ωB97M-V//ωB97X-D3(BJ) gives the gas-phase dissociation CF3OCH3⁻ (in loosely held pieces) → CF3O + CH3⁻ (parent molecule: methyl trifluoromethyl ether) (remark: not checked against measurements) an E_diss at 0 K of 4.52 eV.

ωB97M(2)//PBE0-D3(BJ) gives the gas-phase reaction SiF2 → SiF + F a bond dissociation enthalpy at 298 K of 642.7 kJ/mol.

r2SCAN ΔSCF on r2SCAN+rVV10 geometries gives a C atom (bonded to 2 O and C) of intact adsorbed acetic acid on amorphous Al2O3 with 7.2 F per nm² (coverage 0.90 per nm²) (remark: its lab check passed, but had no case like this; one small patch, and a learned potential made the glass; the surface is metastable, as it has a lower form; less sure, as electrons probably drifted into a level that the hole pulls down) a C 1s core ionization energy (relative to the vacuum level of the surface with no adsorbate, calibrated using one experimental peak) of 296.70 eV.

r2SCAN on r2SCAN+rVV10 geometries gives intact adsorbed NH on NH2/NH-terminated β-Si3N4(0001) with 6.0 NH2 nm⁻² and 6.0 NH nm⁻² (adsorption density 0.67 nm⁻²) (remark: at best metastable, as a reacted form is lower) a vacuum-level shift upon adsorption (vs. the adsorbate-free surface) of 0.17 eV.

r2SCAN-D4//PBE0-D3(BJ) gives the gas-phase reaction SiCl3N(CH3)2 → SiCl3NCH3 + CH3 a reaction enthalpy at 298 K of 325.7 kJ/mol.

rev-vdW-DF2 on r2SCAN+rVV10 geometries predicts that one CO molecule in densified vitreous SiO2 (remark: not checked against measurements; the glass is a bond-switching model) has an E(host + gas) − E(host) − E(free gas) at the most stable site (median of 5 cells) of 0.00 eV.

RPBE ΔSCF on r2SCAN+rVV10 geometries gives a Si atom (bonded to O and 3 C) of intact adsorbed SiMe3(OMe) on 0.25 ML O(fcc)/Ir(111)-(2×2) (adsorption density 0.98 nm⁻²) (remark: not checked against measurements; a bond of the surface opens) a core-level Si 2p3/2 binding-energy shift (relative to Si bonded to O and 3 C in gaseous SiMe3(OMe), after adding the adsorbate-free surface's work function) of -0.14 eV.

rev-vdW-DF2 predicts that the surface reaction CHNH2_ads → CHNH_ads + H_ads on HfN(100), Hf/N termination has a N–H distance in the transition state, breaking bond of 1.35 angstrom, an imaginary frequency of the transition state (magnitude, rigid slab) of 1171 cm⁻¹, a total net Bader charge of the adsorbed species in the TS geometry of -0.98 e and a ZPE(TS) − ZPE(reactant state) of -0.18 eV.

r2SCAN gives the point defect Ni_Cu in tetragonal CuAl2 (copper dialuminide) (No. 140) (remark: not checked against measurements) a relative formation energy of Ni (most stable site = 0) under extreme Cu-rich conditions, at which a native defect forms at no energy cost of 0.00 eV, a relative formation energy of Ni (most stable site = 0) under extreme Al-rich conditions, at which a native defect forms at no energy cost of 0.00 eV and a formation energy relative to the most stable Ni site, at the midpoint of the chemical potential range of 0.00 eV.

r2SCAN gives Cu-for-Ru substitution in amorphous Ru37Ta37N26 (averaged over sites) (remark: a learned potential made the glass) an atoms-in-molecules (AIM) charge on Cu of -0.18 e, a Bader region volume of the Cu atom of 12.8 Å^3, a magnetic moment on Cu of 0.0 μ_B and a distance between Cu and the closest atom of 2.23 angstrom.

HSE06 (partly with r2SCAN force constants) + T-matrix and Boltzmann transport gives the point defect Rh_Si in 3C-carborundum (No. 216) (charge state +1, free-carrier scattering neglected, defect concentration 1 × 10²⁰ cm⁻³) (remark: the same calculation in r2SCAN missed its lab check on dopants that give free carriers; the defect's scattering is probably a little low; may not be converged in the phonon mesh; from a small supercell, whose images affect the defect strongly) a κ_lat at 300 K with the defect modeled as a pure force-constant perturbation of 378 W/m·K.

TASK predicts that an O vacancy near the interface of Al2O3 on GaN(0001) (0.8 Å into the amorphous Al2O3 from interface 1, the Ga face, (0001), of GaN against Al2O3, at a site bonded to 2 Al + 1 Ga) (remark: one site in one model; shallow levels aren't counted; a lower structure may be missing) has a lowest-energy charge state with the Fermi level at the GaN valence band edge of 2 e and a stable charge state at the CBM of GaN of 0.00 e.

r2SCAN+rVV10 predicts that La,Nb-codoped polar orthorhombic Hf0.5Zr0.5O2 (Pca2₁) with 12.5% La and 12.5% Nb on the cation sites (fully relaxed at zero stress, one Hf12Zr12La4Nb4O64 special quasirandom structure, uniform switching path that exchanges the polar and spacer layers) (remark: not checked against measurements) has an energy barrier to polarisation reversal, ΔEb of 14.1 meV per formula unit, a ΔE(reversed − initial), same dopant site occupancy of -15.8 meV per formula unit and a spontaneous polarization Ps (half the switched charge along c) of 48.8 μC/cm2.

ωB97M-V//ωB97X-D3(BJ) gives gaseous CoCl(CO)3 (name: tricarbonylchlorocobalt) (remark: a ground state's spin is unsure) an energy change on structural relaxation of the cation after vertical ionization of -0.60 eV.

CCSD(T)//ωB97X-D3(BJ) predicts that the dissociation of NbO(OH) into Nb(OH) and O in the gas phase (remark: not checked against measurements; some of this molecule's thresholds have a large triples correction) has a D_0 of 7.63 eV.

transition-state theory on HSE06-D3(BJ)//r2SCAN+rVV10 predicts that the reaction SiH2CH3* + H* → SiH2* + CH4(g) (elimination from an adsorbed fragment; the group's CH3 leaves with the other site's H) at two neighbouring atoms of a step's edge (Si-SiH2CH3 and Si-H) on otherwise H-covered Si(001)-(2×1) with SB steps (nonrebonded) (4.73 nm² surface cell) (remark: not checked against measurements) has a common logarithm of the reaction rate constant over the barrier (s⁻¹) at T = 400 °C of -8.3, a common logarithm of the reaction rate constant over the barrier (s⁻¹) at T = 600 °C of -3.5, a common logarithm of the reaction rate constant over the barrier (s⁻¹) at T = 800 °C of -0.4 and a common logarithm of the reaction rate constant over the barrier (s⁻¹) at T = 1000 °C of 1.6.

rev-vdW-DF2 gives an ordered monolayer of the phosphonic acid C10H6F17O3P (R-PO(OH)2 → RPO3H* + ½ H2, R = 1H,1H,2H,2H-perfluorodecyl) on bare TiN(100) (3.2 molecules per nm², 2 per cell) (remark: this kind of calculation missed its lab check; such changes were mostly too negative) a work function difference (coated minus uncoated) of 1.59 eV.

ωB97M-V//r2SCAN+rVV10 gives the reaction Si2H6(g) → SiH3* + SiH3* (dissociative adsorption) at the two atoms of one dimer (bare Si and bare Si) on otherwise H-covered Si(001)-2×1, with one Ge atom just under the site (2.36 nm² cell) (remark: r2SCAN+rVV10 missed its lab check on barriers) a transition-state energy relative to the adsorbed state of 0.47 eV, an energy of the transition state above the separated reactants of -0.11 eV, a reverse activation barrier Ea(rev) of 2.69 eV and an energetic span δE, max(Ej − Ei) with state j after state i of 0.47 eV.

RPBE-D3//r2SCAN+rVV10 predicts that COS on the bare (101) surface of anatase TiO2 (intact molecule, surface coverage 0.86 nm^-2) (remark: not checked against measurements) has a binding energy to the surface (negative if bound) of -0.31 eV.

PBEsol predicts that the point defect In_Al in B2 nickel monoaluminide (No. 221) (remark: not checked against measurements) has an elastic dipole P, with Pij = P δij (positive for expansion of the host) of 7.5 eV.

PBE0-D3(BJ) on r2SCAN+rVV10 geometries gives the reaction Si-O + HBr → Si-Br + H-O of one molecule with one Si-O bond in Si2N2O (amorphous) (a single typical 1.64 Å bond between the attacked Si (bound to 1 O, 3 N) and the leaving O (bound to 2 Si, bond angle 126°)) (remark: the same calculation in r2SCAN+rVV10 missed its lab check on reaction energies; a learned potential made the glass; other bonds change too) an overall reaction energy from the free gas molecule and guest-free glass to the product (negative if downhill) of 1.23 eV.

ωB97M-V//PBE0-D3(BJ) predicts that the gas-phase reaction MoCl5(SMe) → MoCl5 + SMe (remark: not checked against measurements; unsure, as CCSD(T) disagrees; spin-contaminated; the program warned about an electronic state) has a bond dissociation enthalpy at 298 K of 50.3 kJ/mol, a ΔrG (298 K, 1 bar) of 3 kJ/mol, a ΔrG (500 K, 1 bar) of -29 kJ/mol and a ΔrG (700 K, 1 bar) of -62 kJ/mol.

r2SCAN predicts that a Ga atom (neighbours O at 1.80, 1.89 and 1.99 Å; H at 1.59 Å; nearest metal Zn at 3.20 Å; 1.59 Å from the defect) at an O vacancy holding one H (charge -1; as H on metal; the missing O was bonded to 2 In, 1 Ga and 1 Zn; nearest metals Ga at 1.7 Å, Zn at 2.6 Å, In at 2.6 Å, In at 3.0 Å and Zn at 3.4 Å) in underdense amorphous InGaZnO4 of density 4.75 g/cm³ (remark: not checked against measurements; a learned potential made the glass; it may ionize in a larger cell; metals trap two of the electrons, and in HSE06 such forms are almost never as stable as charge +1; includes a lasting rearrangement of the glass; without the cell's charged background, about 0.2 eV higher per unit of positive charge; with the core hole its sign may differ) has a Ga 1s XPS binding energy shift (initial-state approximation) referenced to the mean of all Ga sites in the defect-free film of -0.05 eV and an initial-state ΔBE(Ga 1s) vs. the same atom without the defect of -0.40 eV.

ωB97M-V/SMD//B3LYP-D4 predicts that the first transition state in the aqueous cleavage of the Zn-O bond of Zn(OH)(H2O)2-OSn(OH)3 (a cluster model of an oxide of In, Ga, Zn or Sn, such as IGZO or ITO) by HCl (3 further explicit waters, etchant at 1 mol/L, its parts already together, a path on which the metal first binds the new group; at this point: Zn-Cl forms) has a Zn-O Wiberg bond order (bond to the leaving group) of 0.16, a net atomic charge of the zinc centre from intrinsic atomic orbitals of 1.56 e, a leaving O atom charge (IAO) of -0.98 e and a Zn-Cl WBO (bond being formed) of 0.05.